Simulation summary

DFT (r2SCAN) gives LiNbWO$_{6}$ (space group R3) a highest vibration at Γ, without the longitudinal shift of 975 cm⁻¹, a strongest Raman line between 120 and 400 cm⁻¹ of 125 cm⁻¹, a scattering efficiency of the strongest Raman line between 120 and 400 cm⁻¹ of 1983.6 10⁻⁹ per cm and steradian, a scattering efficiency of all the Raman lines between 120 and 400 cm⁻¹, longitudinal ones aside of 7335.0 10⁻⁹ per cm and steradian and a share of the strongest Raman line between 120 and 400 cm⁻¹ in the spectrum's area of 19 %.